Simulation summary

With r²SCAN, we obtain for PdS2Se2 (P-1, No. 2) a mean Bader charge on palladium atoms of 0.35 e, a mean Bader charge on selenium atoms of -0.03 e and a mean Bader charge on sulfur atoms of -0.14 e.